Simulation summary

Within r2SCAN, Hf2ZrTiN4 (P2/m) is found to have a magnitude of the Ti quadrupole coupling constant of 1.90 MHz and a highest-frequency Ti NQR line of 0.395 MHz.
Within r2SCAN, AuZn5Ga2 (Cm) is found to have an average QTAIM atomic volume of Au of 23.8 Å^3, an average QTAIM atomic volume of Zn of 15.2 Å^3 and an average QTAIM atomic volume of Ga of 17.0 Å^3.
Within r2SCAN, tetragonal HfNi4Ga3 (P4/mmm, tetragonal) is found to have a ΔEf of -0.4 eV per atom.
Within r2SCAN, rhombohedral Mg2Al3CrS8 (R-3m, rhombohedral) is found to have a mn* parallel to the (001) plane of 1.2 m₀ and an electron effective mass along [001] of 1.7 m₀.
MoMn2GaN (P4/mmm) was studied in r2SCAN, where its g(EF) equals 0.31 per eV per atom.
Within r2SCAN shifted to the HSE06 gap, monoclinic NaTbSi2O6 (P21/c, monoclinic) (remark: 4f levels left out) is found to have a direct absorption onset at α = 1 μm⁻¹ of 6.94 eV, a calculated energy difference ΔE (absorption onset minus band gap) of 0.43 eV, a direct absorption onset at α = 10 μm⁻¹ of 8.13 eV, a direct optical absorption coefficient α at λ = 589 nm of 0.00 per μm and a photovoltaic efficiency limit of a 0.5 μm film from direct optical transitions of 0.0 %.
Within r2SCAN, orthorhombic NiRh4 (Immm, orthorhombic) is found to have an atomic volume of 13 Å^3/atom.
Within r2SCAN, tetragonal VFeRhIr (I-4m2, tetragonal) is found to have a number of electrons in occupied 5d states per Ir atom of 8.0 and a centroid of the occupied Ir 5d PDOS (EF = 0) of -3.36 eV.